According to r2SCAN+rVV10, the etch step (*Si)3Si• + HBr(g) → (*Si)3SiBr + H(g) (the dangling bond taking Br from HBr) on H-terminated Si(111) (one H per surface Si atom) (1.15 nm² cell) (remark: its k-points omit Γ, so the gap may be too wide) has a lowest unoccupied energy level of the slab relative to vacuum after the reaction step and removal of any gaseous product of -3.82 eV.
At the r2SCAN+rVV10 level, the etch step (*Ge)(*GeH)(*Si)Si(OH) + H2O(g) + H2O(g) → (*Ge)(*Si)Si(OH)2 + *GeH2 + H2O(g) (H2O breaking the Si-Ge dimer bond, with a second H2O as the proton's relay) on OH/H-terminated Si₀.₅Ge₀.₅(100) (OH on Si and H on Ge in each dimer, alternating sides of the row) (at the Si that starts bonded to O at 1.66, Si at 2.36, Ge at 2.40 and Ge at 2.46 Å, whose 2.46 Å bond breaks, 1.22 nm² cell) (remark: its k-points omit Γ, so the gap may be too wide; one random arrangement of the alloy) shows a lowest unoccupied energy level of the slab relative to vacuum after the reaction step and removal of any gaseous product of -3.23 eV.
At the r2SCAN+rVV10 level, the reaction SiH2Cl2(g) + H* → SiH2Cl* + HCl(g) (exchange with a surface group; the two bonds swap partners) at a surface C atom on H-covered 4H-SiC(000-1) (0.98 nm² cell) (remark: its k-points omit Γ, so the gap may be too wide) shows a slab LUMO energy relative to vacuum after the reaction step (any gaseous product removed) of -1.60 eV.
According to HSE06-D3(BJ)//r2SCAN+rVV10, the etch step (*O)SiF3 + HBr(g) → *OH + SiBrF3(g) (HBr breaking the last Si-O back bond; once the site has reacted with 2 HF) on amorphous SiO₂ with a surface OH density of 4.1 nm⁻² (at the Si that starts bonded to F at 1.56, F at 1.57, F at 1.57 and O at 1.60 Å, whose 1.60 Å bond breaks, 1.45 nm² cell) (remark: one patch of a glass that a learned potential made; one site of one small amorphous model; the surface is metastable, as it has a lower form) has a lowest unoccupied energy level of the slab relative to vacuum after the reaction step and removal of any gaseous product of -1.58 eV.
At the r2SCAN+rVV10 level, the etch step (*N)2(*NH)SiF + HF(g) + H2O(g) → (*N)2SiF2···*NH2 + H2O(g) (HF adding across the Si-N back bond (to *NH), with H2O as the proton's relay) on β-Si₃N₄(0001) (OH: 6.0 nm⁻², NH: 6.0 nm⁻²) (1.50 nm² cell) (remark: one edge is a state of the slab's back; the surface is metastable, as it has a lower form) shows a lowest unoccupied energy level of the slab relative to vacuum after the reaction step and removal of any gaseous product of -1.82 eV.
At the HSE06-D3(BJ)//r2SCAN+rVV10 level, the etch step (*Ge)2(*GeH)GeH + HF(g) + HF(g) → (*Ge)2(*GeH)GeF + HF(g) + H2(g) (HF replacing H, with a second HF as the proton's relay) on (100) germanium with a 2×1 dimer reconstruction and every dimer atom singly H-terminated (1.28 nm² cell) (remark: its k-points omit Γ, so the gap may be too wide) shows a lowest unoccupied energy level of the slab relative to vacuum after the reaction step and removal of any gaseous product of -3.67 eV.